formula; system; theory; remark; segregation energy at the most favourable site relative to the corresponding bulk RuAl site, negative if bound [eV]
symmetric Σ7 (321)[-111] tilt grain boundary in RuAl (CsCl structure) decorated with Si on Al sites; boundary loaded with 1.0 solute atoms per nm²; GGA-PBEsol; not checked against measurements; -0.23